DFT results

In$_{2}$PBi (I$\bar{4}$2d) by PET-OMat-S+D3(BJ) (machine-learned potential) => enthalpy of formation -0.01 eV atom⁻¹
Rb$_{4}$NiO$_{4}$ (C2/m), (010) surface, slab thickness = 6.3 Å by HISS => theoretical energy gap 2.18 eV
SrCaAu$_{2}$Ga$_{2}$ (P$\bar{3}$m1), (11$\bar{2}$0) surface, slab thickness = 4.6 Å by DFT-PBEsol => theoretical energy gap 0.00 eV
AgCuAu2Sn2 (Cmme), (110) surface, 5.3 Å film by DFT-PBEsol => γ$_{surf}$ 0.69 J/m^2
PdNiGe (P4/nmm), Pt replacing Ni, 1/8 substitution by DFT-r2SCAN => substitution energy E$_{sub}$ -0.01 eV
Sc$_{5}$Bi$_{4}$Te (I4/m), neutral vacant Bi site, 30-site supercell by DFT-PBEsol => density of states within about 0.4 eV of the Fermi energy 0.453 states/eV per atom
K$_{2}$Te$_{5}$ (C2/m) by DFT (LDA) => theoretical HOMO-LUMO gap 0.143 eV
tetragonal Ni2PdIrSi2 (P4mm), neutral Ni on the Pd site, 24 atoms per supercell, pure elements as reference by DFT-HSE06 (remark: doubtful: it includes the strain energy of another functional's geometry) => formation energy E$_{f}$ 0.68 eV